Computed values

DFT (r2SCAN) run on HfZr2Cu (space group P4/mmm) finished: dNN(Zr–Cu) = 2.86 Å, dNN(Hf–Zr) = 3.15 Å
r²SCAN+U run on Ba2VO4 (space group P2_1/c) finished: mean Bader charge on barium atoms = 1.58 e, mean Bader charge on vanadium atoms = 2.02 e, mean Bader charge on oxygen atoms = -1.30 e
DFT (r2SCAN) run on NbNi4Pt (space group F-43m) finished: electron occupation of the 4d subshell per niobium atom = 4.3, niobium 4d band centre (filled states only, Fermi level at zero) = -3.11 eV, electron occupation of the 3d subshell per nickel atom = 8.8, nickel 3d band centre (filled states only, Fermi level at zero) = -2.14 eV, electron occupation of the 5d subshell per platinum atom = 9.0, platinum 5d band centre (filled states only, Fermi level at zero) = -3.66 eV
DFT (r2SCAN) run on ZrTa6Sn6 (space group P6/mmm) finished: bulk modulus B = 128 GPa
DFT (r2SCAN) run on CoRh2Ga3 (space group P4/mmm) (remark: metallic, and in good metals electrons carry most of the heat) finished: K/μ = 2.32, longitudinal sound velocity = 5.53 km s⁻¹, vt = 2.89 km s⁻¹, average sound speed v_avg = 3.24 km s⁻¹, Debye temperature (ΘD) = 410 K, minimum lattice thermal conductivity κ_min = 1.1 W/mK
r²SCAN+rVV10 run on Y8Si3Te4S (space group R-3m) finished: DOS at EF with SOC = 0.28 per eV per atom
r²SCAN+rVV10 run on K3Ag2Cl7 (space group I4/mmm) finished: wavelength of the dip in R(λ) = 390 nm, reflectance at the dip = 1 %
DFT (r2SCAN) run on CsRbOsF6 (space group P312) finished: mean Bader charge on cesium atoms = 0.95 e, mean Bader charge on rubidium atoms = 0.92 e, mean Bader charge on osmium atoms = 2.33 e, mean Bader charge on fluorine atoms = -0.70 e
DFT (r2SCAN) run on MnCr2Te4 (space group Fdd2) finished: formation energy per atom = -0.43 eV atom⁻¹
DFT (r2SCAN) run on Sr2Pd4Sn3Ge (space group P-4m2) finished: formation energy per atom = -0.71 eV atom⁻¹
DFT (r2SCAN) run on Ca2Ag2Zn3 (space group C2/m) finished: electron occupation of the 4d subshell per silver atom = 9.9, silver 4d band centre (filled states only, Fermi level at zero) = -5.21 eV, electron occupation of the 3d subshell per zinc atom = 10, zinc 3d band centre (filled states only, Fermi level at zero) = -7.44 eV
DFT (r2SCAN) run on Mg3Pd2Pt2 (space group C2/m) finished: average volume per atom = 15.6 Å³/atom
DFT (r2SCAN) run on Sc4MgCu3 (space group Pmmm) finished: interband imaginary permittivity ε″ at 3 eV = 9.1, interband imaginary permittivity ε″ at 5 eV = 8.4
DFT (r2SCAN) run on La2PtGe3 (space group Fmmm) finished: product of resistivity and electron mean free path along the least favourable axis = 26.4 ×10⁻¹⁶ Ω m²
r²SCAN shifted to the HSE06 gap run on SrAl2C2 (space group P-3m1) finished: theoretical blueshift of the absorption onset from the bandgap = 1.02 eV, direct-transition absorption onset at α = 10 × 10⁴ cm⁻¹ = 2.22 eV, α_dir(589 nm) = 0.00 per μm, photovoltaic efficiency limit of a 0.5 μm film from direct optical transitions = 8.5 %
r²SCAN+rVV10 run on Ba2ScInTe5 (space group Cmc21) finished: single-crystal elastic constant C44 = 15.0 GPa, single-crystal elastic constant C55 = 28.4 GPa, single-crystal elastic constant C66 = 19.7 GPa
DFT (r2SCAN) run on eta8-Cu5Sn4 finished: mean Bader charge on copper atoms = -0.18 e, mean Bader charge on tin atoms = 0.23 e
DFT (r2SCAN) run on GdP5 (space group P2_1/m) finished: hole effective mass at 12° from the a axis = 0.51 m_0, hole effective mass along the b axis = 0.75 m_0, hole eff. mass (12° from ab-plane normal) = 2.1 m_0
r²SCAN+rVV10 run on InZrBr5 (space group C2/c) finished: average volume per atom = 32.2 Å³/atom
r²SCAN+SOC run on V2P3O10 (space group P2_1/m) finished: orbital moment μL of V for b-axis magnetisation = -0.037 μ_B, V orbital moment for magnetization along [1 0 0.43] = -0.036 μ_B
r²SCAN+rVV10 run on CsRb3I4 (space group Cmmm) finished: mean Cs Bader volume = 41.2 Å^3, mean Rb Bader volume = 31.3 Å^3, mean I Bader volume = 64.5 Å^3
DFT (r2SCAN) run on Fe2ZrAl (space group Pmma) finished: mean Fe Bader volume = 15.1 Å^3, mean Zr Bader volume = 15.8 Å^3, mean Al Bader volume = 15.9 Å^3
DFT (r2SCAN) run on Y5Ni2Ga (space group I4/mcm) finished: ħω_p = 2.16 eV, square root of the mean-square Fermi velocity = 2.17 ×10⁵ m/s, resistivity–mean free path product (ρλ) = 25.0 ×10⁻¹⁶ Ω m², ħω_p,min = 2.15 eV, ωp,max = 2.18 eV, ρ0λ along the best axis = 24.4 ×10⁻¹⁶ Ω m²
r²SCAN+rVV10 shifted to the HSE06 gap run on CsKMg2As2 (space group P4mm) finished: long-wavelength refractive index = 2.55, optical permittivity ε_opt = 6.52, refractive index at a wavelength of 589 nm = 2.94, long-wavelength Δn = 0.021, optical birefringence at 589 nm = 0.069, direct-transition absorption onset at α = 1 × 10⁴ cm⁻¹ = 1.95 eV